{"formula": "TlAg2GaF6", "sg": "R-3", "xc": "r²SCAN", "calculated minimum direct band gap with spin-orbit coupling [eV]": 3.19}
{"formula": "Rb2CuCdF6", "sg": "P4/mmm", "xc": "r²SCAN", "electron effective mass [m_e]": 23.00}